Ca3SnNb2O9 (P-3m1) by DFT-PBE => calculated band gap 1.7 eV
ScInN2 (R-3m) by rev-vdW-DF2 => bulk modulus 185 GPa
olivine LiMnAsO4 by DFT-PBE (remark: not the ground state) => volume 12 Å³/atom
tetragonal HfSiO4 (I-4m2) by HSE06@PBE => calculated smallest direct gap 5.839 eV
rhombohedral Sr2BN2Br (R-3m), (0001)-plane biaxial strain: -1% by PET-OMat-S (machine-learned potential) => volume 22 Å³/atom
hexagonal InGaS2 (P-6m2) by PBE+D3(BJ) => volume 24 Å³/atom
monoclinic SeS2 (C2), P1-ordered, unlike-pair fraction 33% by DFT (LDA) => energy of formation -0.1 eV/atom
Cs2HgGeBr6 (P4/mmm) by PET-MAD-S 1.6 (machine-learned potential) => energy of formation -1.3 eV/atom